First-principles data

harmonic transition-state theory on rev-vdW-DF2 predicts that the reaction Pt(MeCp)(CH3)3* → Pt(MeCp)(CH3)2* + CH3* on Pt(111) (remark: this method missed its lab check on barriers; only an estimate, as no saddle converged) has a log10 of the rate constant of the forward reaction in s⁻¹ at 200 °C of 5.7, a log10 of the rate constant of the forward reaction in s⁻¹ at 300 °C of 6.8, a log10 of the rate constant of the forward reaction in s⁻¹ at 400 °C of 7.6 and a common logarithm of the reaction probability per molecule striking the surface from the gas at 300 °C of -0.1. harmonic transition-state theory on r2SCAN+rVV10//rev-vdW-DF2 predicts that the reaction CH3CH(CH3)NC(CH2)NC(CH3)CH3* → CH3CH(CH3)NC(CH2)NC(CH2)CH3* + H* on Al/Cu-terminated η2-CuAl(001) (axes b < c < a) (remark: the same calculation in rev-vdW-DF2 missed its lab check on barriers; the barrier may be far too high, as the path may not begin at the reactant's lowest pose) has a log10 of the rate constant of the forward reaction in s⁻¹ at 200 °C of 5.1, a log10 of the rate constant of the forward reaction in s⁻¹ at 300 °C of 6.5, a log10 of the rate constant of the forward reaction in s⁻¹ at 400 °C of 7.5 and a log10 of the reverse rate constant in s⁻¹ at 300 °C, per site at unit coverages of 2.4.